When nitrogen on oxygen's site with extra fluorine near the interface of amorphous SiO2 on amorphous InGaZnO4, model 2 (a-InGaZnO4 side of interface 1, d = 6.4 Å) is calculated with HISS (remark: one site in one model; a metastable level in HSE06; includes a wider rearrangement of the stack; its depth differs with its charge; the same calculation in HSE06 missed its lab check), the (0/-1) charge transition level above the VBM of amorphous InGaZnO4 is 2.42 eV.

When Al substituting for Ga, with F added, near the a-Al2O3/a-InGaZnO4 interface (a-InGaZnO4 side of interface 1, d = 2.2 Å) is calculated with r²SCAN (remark: one site in one model; a metastable level in HSE06; the glass itself may hold the carrier; the same calculation in HSE06 missed its lab check), the (+1/0) charge transition level above the VBM of amorphous InGaZnO4 is 0.27 eV.